Relaxed structures from a DFT study of interstitial B at the C core of the Frank partial of vacancy type in SiC (P63mc)

They can include metastable forms and reference structures, such as a clean host or a free molecule. Learned potentials proposed many of the starting structures, and made any amorphous part.

The defect in the dipole's cell (BC360Si360, net moment 1 μB), relaxed in r2SCAN:
721
Lattice="15.9459 -19.0004 0.0069 16.0182 19.0004 0.1043 0 0 12.3107" pbc="T T T"
Si 17.694 -13.533 0.038
C 17.711 -11.616 0.045
Si 15.937 -10.961 0.03
C 15.941 -9.069 0.036
Si 3.521 0.332 0.029
C 3.552 2.275 0.034
Si 21.258 -10.855 0.067
C 21.257 -8.973 0.064
Si 19.476 -8.418 0.056
Si 24.803 -8.034 0.068
C 19.491 -6.534 0.065
Si 15.996 -5.929 0.051
Si 21.245 -5.855 0.073
C 16.053 -4.06 0.072
C 21.265 -3.992 0.086
Si 12.583 -3.357 0.05
Si 17.813 -3.435 0.088
C 17.896 -1.563 0.12
C 12.758 -1.532 0.101
Si 11.061 -0.898 0.109
Si 16.159 -0.938 0.112
Si 21.37 -0.911 0.136
C 11.084 0.9 0.132
C 16.133 0.928 0.137
Si 14.396 1.543 0.124
C 8.968 2.869 0.097
Si 5.344 3.015 0.076
C 14.288 3.403 0.11
C 19.488 3.421 0.133
Si 10.727 3.744 0.101
Si 21.244 3.987 0.135
Si 16.028 4.054 0.116
C 5.346 4.951 0.07
C 10.68 5.601 0.091
Si 7.101 5.771 0.079
C 21.27 5.845 0.103
C 16.005 5.927 0.102
Si 12.453 6.372 0.094
Si 17.766 6.569 0.103
C 7.122 7.674 0.071
C 12.467 8.25 0.085
C 17.767 8.461 0.089
Si 10.659 8.683 0.079
Si 15.992 9.077 0.086
C 10.666 10.564 0.067
Si 9.282 1.038 0.177
Si 19.542 1.551 0.191
C 7.305 -1.123 0.291
C 21.277 0.917 0.282
C 8.057 -3.527 1.448
C 25.258 0.462 1.356
C 16.756 -16.739 1.542
C 13.224 -14.039 1.53
C 9.729 -11.114 1.525
Si 13.284 -10.828 1.548
C 7.95 -8.415 1.504
Si 11.524 -8.168 1.533
C 11.544 -6.29 1.533
C 6.17 -5.72 1.498
Si 8.007 -5.356 1.491
Si 9.855 -3.072 1.545
C 2.63 -2.896 1.496
Si 4.469 -2.305 1.493
Si 24.236 -1.102 1.54
Si 0.748 0.333 1.513
Si 27.179 0.529 1.504
C 18.597 -14.169 1.58
Si 15.02 -13.482 1.551
Si 20.375 -13.453 1.603
C 15.039 -11.566 1.564
C 20.388 -11.541 1.604
Si 18.597 -10.969 1.588
C 18.599 -9.076 1.591
C 13.275 -8.94 1.554
C 23.929 -8.737 1.607
Si 16.833 -8.448 1.579
Si 22.123 -8.29 1.605
C 16.856 -6.562 1.59
C 22.127 -6.425 1.61
Si 18.621 -5.929 1.605
Si 13.359 -5.847 1.566
Si 23.874 -5.704 1.603
C 18.663 -4.058 1.623
C 13.429 -3.999 1.59
C 23.853 -3.885 1.598
Si 15.208 -3.424 1.612
Si 20.41 -3.399 1.631
Si 25.506 -2.975 1.598
C 29.11 -2.935 1.586
C 15.313 -1.559 1.647
C 10.05 -1.223 1.649
Si 13.59 -0.93 1.646
C 4.427 -0.33 1.573
C 30.867 -0.303 1.592
C 6.288 2.413 1.615
C 27.355 2.518 1.588
Si 2.63 2.907 1.564
Si 29.175 3.027 1.614
Si 8.017 3.323 1.638
C 11.668 3.309 1.647
Si 23.871 3.795 1.581
Si 13.404 3.984 1.647
C 8.016 5.229 1.623
C 23.927 5.639 1.595
C 13.365 5.835 1.636
C 18.635 5.929 1.646
Si 25.748 5.993 1.615
Si 9.768 6.099 1.628
Si 15.121 6.534 1.639
Si 20.411 6.503 1.64
C 9.795 7.982 1.619
Si 7.981 8.387 1.61
C 15.122 8.42 1.627
C 20.415 8.383 1.625
Si 23.991 8.703 1.613
Si 13.329 8.939 1.622
Si 18.654 9.072 1.629
C 13.322 10.839 1.61
C 18.642 10.967 1.621
Si 11.515 11.299 1.604
Si 22.199 11.384 1.615
Si 16.861 11.633 1.613
C 11.501 13.214 1.596
C 16.844 13.556 1.604
Si 13.222 14.087 1.593
Si 18.643 14.173 1.605
Si 14.968 16.756 1.59
C 20.506 -1.54 1.667
Si 18.749 -0.935 1.664
C 7.492 -0.742 1.7
C 8.882 -0.107 1.744
C 13.58 0.916 1.667
C 18.702 0.928 1.716
Si 11.84 1.493 1.678
Si 16.965 1.561 1.68
C 16.892 3.437 1.658
C 22.086 3.358 1.679
Si 18.638 4.054 1.667
Si 22.168 1.514 1.861
Si 6.113 0.489 2.058
Si 24.475 1.273 2.839
Si 7.254 -2.559 2.866
C 14.024 -16.689 3.049
C 8.872 -6.033 3.032
Si 5.338 -4.95 3.033
C 5.382 -2.983 3.015
Si 15.852 -16.088 3.077
C 15.899 -14.162 3.092
Si 17.694 -13.533 3.115
Si 12.375 -13.303 3.068
C 17.711 -11.617 3.123
C 12.383 -11.394 3.083
Si 15.937 -10.962 3.107
Si 21.258 -10.855 3.144
Si 10.639 -10.589 3.067
C 15.941 -9.069 3.113
C 21.257 -8.974 3.141
C 10.615 -8.707 3.069
Si 14.186 -8.372 3.098
Si 19.476 -8.418 3.134
Si 24.803 -8.034 3.146
Si 8.864 -7.903 3.051
C 14.215 -6.497 3.106
C 19.491 -6.534 3.143
C 24.807 -6.164 3.142
Si 15.996 -5.93 3.128
Si 21.245 -5.855 3.15
Si 10.689 -5.613 3.072
Si 26.528 -5.267 3.141
C 16.054 -4.061 3.149
C 10.754 -3.751 3.087
Si 12.585 -3.362 3.128
Si 23.001 -3.311 3.135
C 26.498 -3.339 3.135
Si 28.159 -2.334 3.12
C 23.166 -1.416 3.109
C 1.656 -0.315 3.058
C 28.049 -0.272 3.069
Si 3.467 0.318 3.096
Si 29.941 0.357 3.122
C 3.549 2.272 3.107
Si 5.345 3.031 3.147
C 24.689 3.09 3.101
Si 26.535 3.32 3.132
C 5.345 4.954 3.14
Si 23.069 6.319 3.144
C 7.121 7.674 3.149
C 10.666 10.564 3.145
Si 14.178 11.552 3.147
C 14.151 13.493 3.136
C 19.543 13.512 3.144
Si 15.932 14.189 3.14
C 15.899 16.118 3.132
Si 17.721 16.756 3.141
C 21.265 -3.992 3.164
Si 17.814 -3.435 3.165
C 17.898 -1.563 3.197
C 12.743 -1.534 3.183
Si 11.039 -0.906 3.189
Si 16.161 -0.938 3.189
Si 21.37 -0.911 3.213
C 11.053 0.891 3.224
C 16.137 0.928 3.214
Si 14.401 1.544 3.202
C 8.964 2.847 3.184
C 14.291 3.404 3.187
C 19.489 3.421 3.21
Si 10.723 3.737 3.184
Si 21.244 3.987 3.213
Si 16.03 4.055 3.193
C 26.594 5.24 3.153
C 10.678 5.598 3.17
Si 7.102 5.772 3.156
C 21.27 5.846 3.181
C 16.006 5.927 3.18
Si 12.452 6.371 3.173
Si 17.767 6.569 3.182
C 12.466 8.25 3.163
C 23.073 8.189 3.151
C 17.766 8.461 3.17
Si 10.659 8.683 3.156
Si 21.319 8.944 3.163
Si 15.991 9.078 3.165
C 21.305 10.83 3.158
C 15.977 10.981 3.154
Si 19.546 11.586 3.154
Si 9.236 0.991 3.266
Si 19.544 1.552 3.268
C 21.278 0.917 3.36
Si 6.111 0.461 4.448
C 25.258 0.462 4.433
Si 8.008 -5.275 4.536
C 8.058 -3.395 4.464
C 16.756 -16.739 4.619
C 13.223 -14.039 4.608
Si 15.019 -13.482 4.629
C 15.039 -11.566 4.642
C 9.729 -11.113 4.604
Si 13.285 -10.829 4.626
C 13.276 -8.941 4.632
C 7.947 -8.42 4.586
Si 11.527 -8.17 4.612
C 11.55 -6.294 4.613
Si 13.362 -5.848 4.645
C 6.188 -5.685 4.573
Si 9.866 -3.074 4.622
C 2.636 -2.888 4.569
Si 4.473 -2.276 4.569
Si 24.236 -1.103 4.618
C 4.375 -0.326 4.643
Si 0.75 0.334 4.597
Si 27.178 0.53 4.581
Si 2.631 2.907 4.643
C 18.596 -14.17 4.657
Si 20.376 -13.458 4.683
C 20.389 -11.544 4.68
Si 18.597 -10.97 4.665
C 18.6 -9.076 4.668
C 23.928 -8.736 4.685
Si 16.833 -8.448 4.657
Si 22.123 -8.288 4.682
C 16.856 -6.562 4.668
C 22.126 -6.424 4.687
Si 18.62 -5.929 4.682
Si 23.874 -5.704 4.681
C 18.663 -4.058 4.701
C 13.433 -4 4.667
C 23.852 -3.885 4.676
Si 15.211 -3.424 4.689
Si 20.41 -3.399 4.708
Si 25.506 -2.974 4.675
C 29.109 -2.934 4.665
C 15.315 -1.559 4.722
C 20.508 -1.54 4.745
C 10.026 -1.236 4.737
Si 13.592 -0.929 4.719
Si 18.751 -0.935 4.741
C 30.868 -0.303 4.672
C 13.583 0.917 4.739
Si 11.843 1.494 4.744
C 6.278 2.432 4.699
C 27.355 2.518 4.665
Si 29.174 3.027 4.691
Si 8.01 3.324 4.713
C 11.673 3.31 4.722
C 16.894 3.437 4.735
Si 23.871 3.796 4.659
Si 13.407 3.985 4.724
Si 18.639 4.055 4.744
C 8.015 5.23 4.7
C 23.927 5.639 4.673
C 13.366 5.836 4.713
C 18.636 5.929 4.724
Si 25.748 5.993 4.693
Si 9.767 6.1 4.705
Si 15.122 6.535 4.716
Si 20.411 6.504 4.718
C 9.794 7.983 4.696
Si 7.98 8.388 4.687
C 15.122 8.421 4.705
C 20.415 8.385 4.704
Si 23.99 8.701 4.693
Si 13.328 8.94 4.7
Si 18.656 9.079 4.705
C 13.322 10.84 4.688
C 18.647 10.98 4.695
Si 11.514 11.299 4.682
Si 22.21 11.403 4.691
Si 16.864 11.637 4.69
C 11.501 13.214 4.674
C 16.851 13.56 4.68
Si 13.222 14.088 4.671
Si 18.652 14.185 4.681
Si 14.968 16.757 4.668
C 8.793 -0.212 4.826
C 18.705 0.928 4.793
Si 16.97 1.562 4.756
C 22.086 3.358 4.757
Si 22.168 1.514 4.939
C 7.436 -0.722 5.07
Si 7.237 -2.479 5.92
Si 24.475 1.273 5.917
C 14.023 -16.689 6.127
Si 12.374 -13.302 6.146
Si 10.637 -10.585 6.145
C 10.612 -8.7 6.147
Si 8.86 -7.885 6.118
C 8.867 -6.002 6.088
Si 10.691 -5.61 6.147
Si 5.344 -4.928 6.108
C 5.382 -2.964 6.088
C 1.676 -0.307 6.14
C 28.048 -0.272 6.146
Si 15.85 -16.087 6.154
C 15.898 -14.162 6.169
Si 17.692 -13.532 6.191
C 17.71 -11.616 6.2
C 12.383 -11.392 6.161
Si 15.937 -10.961 6.185
Si 21.257 -10.852 6.219
C 15.941 -9.069 6.191
C 21.256 -8.971 6.218
Si 14.186 -8.372 6.176
Si 19.476 -8.417 6.211
Si 24.803 -8.033 6.223
C 14.215 -6.497 6.186
C 19.49 -6.533 6.221
C 24.807 -6.164 6.219
Si 15.996 -5.93 6.207
Si 21.245 -5.855 6.228
Si 26.527 -5.267 6.218
C 16.054 -4.061 6.227
C 21.265 -3.992 6.241
C 10.762 -3.751 6.163
Si 12.589 -3.361 6.204
Si 17.814 -3.435 6.243
Si 23.001 -3.311 6.213
C 26.498 -3.339 6.213
Si 28.158 -2.334 6.197
C 23.166 -1.416 6.187
Si 3.51 0.337 6.176
Si 29.938 0.357 6.199
C 3.551 2.277 6.186
Si 5.351 3.004 6.222
C 24.69 3.09 6.179
Si 26.535 3.32 6.21
C 5.344 4.946 6.218
C 26.595 5.24 6.231
C 10.678 5.599 6.246
Si 7.098 5.773 6.232
Si 23.069 6.32 6.223
Si 12.452 6.371 6.249
C 7.12 7.675 6.225
C 23.072 8.189 6.231
C 12.466 8.25 6.24
C 17.767 8.464 6.245
Si 10.659 8.683 6.234
Si 21.321 8.951 6.238
Si 15.992 9.079 6.242
C 10.666 10.564 6.222
C 21.309 10.841 6.231
C 15.978 10.983 6.23
Si 14.179 11.553 6.224
Si 19.549 11.595 6.23
C 14.153 13.495 6.212
C 19.55 13.522 6.22
Si 15.936 14.192 6.216
C 15.903 16.122 6.209
Si 17.728 16.765 6.217
C 17.899 -1.563 6.273
C 12.748 -1.533 6.253
Si 11.048 -0.903 6.256
Si 16.163 -0.938 6.264
Si 21.37 -0.911 6.291
C 11.058 0.894 6.28
C 16.142 0.928 6.288
Si 9.247 1.001 6.329
Si 14.408 1.545 6.273
Si 19.544 1.551 6.346
C 8.966 2.848 6.255
C 14.293 3.406 6.263
C 19.489 3.42 6.288
Si 10.727 3.74 6.256
Si 21.244 3.987 6.291
Si 16.032 4.056 6.27
C 21.27 5.846 6.259
C 16.007 5.929 6.258
Si 17.768 6.572 6.259
C 21.278 0.917 6.438
C 8.068 -3.412 7.506
C 25.258 0.462 7.512
C 6.187 -5.679 7.649
Si 8.011 -5.277 7.603
C 2.639 -2.882 7.647
Si 4.475 -2.266 7.637
C 16.754 -16.738 7.695
C 18.594 -14.166 7.733
C 13.224 -14.038 7.686
Si 15.02 -13.482 7.707
Si 20.37 -13.444 7.748
C 15.039 -11.565 7.72
C 9.728 -11.111 7.681
Si 18.595 -10.966 7.742
Si 13.284 -10.828 7.704
C 18.598 -9.074 7.746
C 13.275 -8.939 7.71
C 7.95 -8.408 7.659
Si 16.832 -8.447 7.735
Si 11.525 -8.166 7.69
C 16.856 -6.561 7.746
C 11.545 -6.289 7.693
Si 13.36 -5.847 7.723
C 13.43 -3.999 7.746
Si 9.872 -3.069 7.691
C 29.11 -2.934 7.741
Si 24.236 -1.102 7.696
C 4.41 -0.313 7.717
C 30.864 -0.302 7.746
Si 0.744 0.335 7.667
Si 27.178 0.53 7.659
C 27.356 2.518 7.743
Si 2.626 2.911 7.715
Si 23.871 3.796 7.737
Si 13.222 14.088 7.748
Si 14.968 16.757 7.745
C 20.386 -11.534 7.753
C 23.928 -8.736 7.762
Si 22.123 -8.289 7.76
C 22.126 -6.424 7.765
Si 18.62 -5.928 7.76
Si 23.874 -5.704 7.759
C 18.663 -4.058 7.779
C 23.852 -3.885 7.754
Si 15.21 -3.424 7.767
Si 20.41 -3.399 7.786
Si 25.505 -2.975 7.753
C 15.318 -1.56 7.797
C 20.507 -1.54 7.823
C 10.053 -1.231 7.801
Si 13.598 -0.928 7.79
Si 18.75 -0.935 7.819
C 8.839 -0.191 7.84
C 13.594 0.917 7.806
Si 11.859 1.499 7.803
Si 16.968 1.561 7.834
C 6.288 2.434 7.762
Si 29.175 3.027 7.769
Si 8.014 3.332 7.784
C 11.676 3.313 7.793
C 16.893 3.437 7.813
C 22.086 3.358 7.835
Si 13.409 3.987 7.799
Si 18.639 4.055 7.822
C 8.015 5.235 7.774
C 23.927 5.639 7.751
C 13.367 5.837 7.79
C 18.637 5.93 7.8
Si 25.748 5.995 7.77
Si 9.768 6.101 7.782
Si 15.122 6.535 7.793
Si 20.411 6.505 7.794
C 9.794 7.984 7.773
Si 7.98 8.389 7.764
C 15.122 8.421 7.782
C 20.415 8.387 7.779
Si 23.991 8.708 7.769
Si 13.329 8.94 7.777
Si 18.656 9.08 7.78
C 13.322 10.84 7.764
C 18.648 10.982 7.77
Si 11.514 11.299 7.759
Si 22.209 11.409 7.767
Si 16.865 11.638 7.767
C 11.501 13.214 7.751
C 16.853 13.562 7.757
Si 18.655 14.189 7.757
C 18.704 0.928 7.872
C 7.488 -0.729 8.019
Si 22.168 1.514 8.018
Si 6.097 0.506 8.155
Si 7.241 -2.545 8.935
Si 24.475 1.273 8.995
C 14.025 -16.689 9.205
Si 15.853 -16.087 9.233
C 15.9 -14.162 9.248
Si 12.374 -13.302 9.224
C 12.382 -11.391 9.239
Si 10.637 -10.584 9.222
C 10.611 -8.699 9.224
Si 8.86 -7.882 9.197
C 8.862 -5.995 9.167
Si 10.686 -5.6 9.228
Si 5.34 -4.939 9.186
C 10.746 -3.736 9.249
C 5.385 -2.964 9.157
C 1.652 -0.312 9.21
C 28.05 -0.271 9.225
Si 3.46 0.325 9.248
Si 17.695 -13.532 9.27
C 17.711 -11.615 9.278
Si 15.937 -10.961 9.263
Si 21.256 -10.854 9.298
C 15.941 -9.068 9.269
C 21.256 -8.972 9.296
Si 14.185 -8.371 9.254
Si 19.476 -8.417 9.289
Si 24.803 -8.033 9.301
C 14.214 -6.496 9.263
C 19.49 -6.533 9.299
C 24.807 -6.164 9.297
Si 15.996 -5.929 9.284
Si 21.245 -5.855 9.306
Si 26.528 -5.267 9.296
C 16.053 -4.061 9.306
C 21.265 -3.992 9.319
Si 12.584 -3.358 9.284
Si 17.814 -3.435 9.321
Si 23.001 -3.311 9.291
C 26.498 -3.339 9.291
Si 28.159 -2.334 9.275
C 12.762 -1.533 9.327
C 23.165 -1.416 9.265
Si 11.071 -0.894 9.324
Si 16.161 -0.938 9.342
Si 29.942 0.357 9.278
C 11.092 0.903 9.333
C 3.543 2.281 9.26
C 8.966 2.856 9.324
Si 5.331 3.069 9.281
C 24.69 3.09 9.257
Si 26.535 3.32 9.288
C 14.29 3.404 9.341
Si 10.728 3.74 9.331
Si 16.03 4.054 9.348
C 5.337 4.98 9.281
C 26.595 5.24 9.309
C 10.679 5.599 9.323
Si 7.1 5.781 9.306
C 21.27 5.846 9.335
C 16.006 5.927 9.335
Si 23.069 6.321 9.299
Si 12.453 6.371 9.327
Si 17.767 6.57 9.335
C 7.121 7.679 9.302
C 23.072 8.191 9.305
C 12.466 8.25 9.318
C 17.766 8.461 9.319
Si 10.659 8.684 9.311
Si 21.32 8.949 9.314
Si 15.991 9.078 9.318
C 10.666 10.564 9.3
C 21.308 10.838 9.305
C 15.977 10.982 9.306
Si 14.178 11.552 9.301
Si 19.547 11.59 9.307
C 14.151 13.494 9.289
C 19.547 13.519 9.298
Si 15.933 14.191 9.292
C 15.901 16.119 9.286
Si 17.724 16.759 9.294
C 17.898 -1.563 9.351
Si 21.37 -0.911 9.369
C 16.138 0.928 9.367
Si 9.288 1.017 9.355
Si 14.403 1.544 9.352
Si 19.542 1.551 9.424
C 19.488 3.421 9.366
Si 21.244 3.987 9.368
C 21.277 0.917 9.516
Si 6.026 0.614 10.511
C 8.028 -3.362 10.61
C 25.258 0.462 10.589
C 7.949 -8.414 10.734
C 6.179 -5.694 10.727
Si 8 -5.273 10.678
C 2.636 -2.892 10.724
Si 4.476 -2.295 10.729
Si 27.179 0.53 10.737
C 16.757 -16.739 10.776
C 18.598 -14.168 10.814
C 13.224 -14.038 10.763
Si 15.02 -13.482 10.784
Si 20.376 -13.453 10.838
C 15.039 -11.565 10.797
C 20.389 -11.541 10.837
C 9.728 -11.112 10.758
Si 18.597 -10.969 10.821
Si 13.284 -10.828 10.781
C 18.599 -9.076 10.824
C 13.274 -8.939 10.787
C 23.928 -8.736 10.841
Si 16.832 -8.447 10.813
Si 22.123 -8.289 10.838
Si 11.525 -8.166 10.767
C 16.856 -6.562 10.823
C 22.126 -6.425 10.843
C 11.544 -6.287 10.769
Si 18.62 -5.928 10.838
Si 13.359 -5.845 10.8
Si 23.874 -5.704 10.836
C 13.429 -3.997 10.824
C 23.853 -3.885 10.832
Si 15.209 -3.423 10.845
Si 9.851 -3.033 10.78
Si 25.506 -2.975 10.831
C 29.11 -2.934 10.819
Si 24.236 -1.102 10.773
C 4.369 -0.322 10.794
C 30.87 -0.303 10.829
Si 0.753 0.334 10.755
C 6.244 2.52 10.831
C 27.356 2.518 10.821
Si 2.631 2.909 10.799
Si 29.175 3.027 10.847
Si 23.871 3.796 10.814
C 8.016 5.238 10.85
C 23.927 5.639 10.828
Si 25.748 5.994 10.848
Si 7.98 8.388 10.843
Si 23.991 8.704 10.845
C 13.322 10.84 10.842
C 18.642 10.969 10.842
Si 11.515 11.299 10.837
Si 22.208 11.396 10.843
Si 16.861 11.634 10.843
C 11.501 13.214 10.828
C 16.845 13.557 10.832
Si 13.222 14.088 10.826
Si 18.645 14.176 10.836
Si 14.97 16.757 10.823
C 18.662 -4.058 10.856
Si 20.41 -3.399 10.864
C 15.317 -1.559 10.877
C 20.506 -1.54 10.901
C 10.075 -1.193 10.877
Si 13.596 -0.929 10.873
Si 18.749 -0.935 10.898
C 8.948 -0.073 10.854
C 13.586 0.916 10.89
C 18.701 0.928 10.95
Si 11.848 1.493 10.888
Si 16.964 1.561 10.913
Si 8.011 3.337 10.859
C 11.67 3.309 10.875
C 16.892 3.437 10.891
C 22.086 3.358 10.913
Si 13.406 3.984 10.878
Si 18.637 4.054 10.9
C 13.366 5.835 10.868
C 18.635 5.929 10.878
Si 9.769 6.102 10.859
Si 15.122 6.534 10.871
Si 20.41 6.503 10.871
C 9.795 7.984 10.851
C 15.122 8.42 10.859
C 20.414 8.383 10.855
Si 13.329 8.94 10.855
Si 18.654 9.072 10.855
Si 22.167 1.514 11.095
B 7.548 -0.304 11.378
Si 24.475 1.273 12.072
C 8.86 -6.004 12.243
Si 7.179 -2.867 12.222
C 14.024 -16.689 12.282
Si 15.852 -16.087 12.31
C 15.899 -14.162 12.325
Si 12.374 -13.302 12.301
C 12.382 -11.392 12.316
Si 10.637 -10.586 12.3
C 10.611 -8.702 12.301
Si 14.185 -8.371 12.331
Si 8.86 -7.889 12.27
C 14.214 -6.496 12.34
Si 10.683 -5.602 12.301
Si 5.287 -5.016 12.268
C 10.744 -3.736 12.317
C 5.304 -3.106 12.25
C 23.165 -1.416 12.342
C 1.682 -0.31 12.3
C 28.049 -0.272 12.302
C 24.69 3.09 12.334
C 24.807 -6.164 12.375
Si 26.528 -5.267 12.374
Si 23.001 -3.311 12.368
C 26.498 -3.339 12.368
Si 28.159 -2.334 12.352
Si 29.94 0.357 12.355
Si 26.535 3.32 12.365
C 26.595 5.24 12.386
Si 23.069 6.319 12.376
C 23.072 8.189 12.383
Si 21.319 8.943 12.391
C 21.302 10.829 12.382
C 15.977 10.981 12.385
Si 14.178 11.552 12.379
Si 19.529 11.566 12.385
C 14.152 13.493 12.368
C 19.508 13.472 12.376
Si 15.934 14.19 12.371
C 15.904 16.12 12.364
Si 17.729 16.761 12.374
